First-principles data

Compound	Symmetry	Case	Method	Remark	Δρ⊥/ρ0 (orbital, averaged over three axes, Bλ = 100 T·nm) [%]	Δρ⊥/ρ0 (orbital, averaged over three axes, Bλ = 1000 T·nm) [%]	Orbital LMR at B × MFP = 100 T nm (mean of three axes) [%]	Orbital LMR at B × MFP = 1000 T nm (mean of three axes) [%]
Y3Ru	Pnma, no. 62	r2SCAN structure, axes c < a < b	r2SCAN + Boltzmann transport with a constant mean free path	not checked against measurements	4.6	100	2.7	44